{"compound": "a-InGaZnO4 model prepared by cooling at 3 K/ps", "system": "O atom (neighbours Ga at 1.84 Å (which has 4 O), Ga at 1.86 Å (4 O), In at 2.18 Å (5 O)), defect-free, quenched sample 3, 1 eV broadening, energy scale calibrated to ZnO's measured peak", "method": "LAK with a full core hole on r²SCAN geometries", "remark": "such values missed their lab check; a learned potential made the glass", "X-ray absorption onset E_onset at the O K edge (0.25 Mb criterion) [eV]": 532.60, "spectral centroid E_c of the oxygen K-edge absorption in the range 528 to 548 eV [eV]": 538.54, "photon energy of the 1st of 2 absorption maxima at the oxygen K edge [eV]": 534.8, "O K-edge NEXAFS peak energy (2nd peak out of 2) [eV]": 546.1}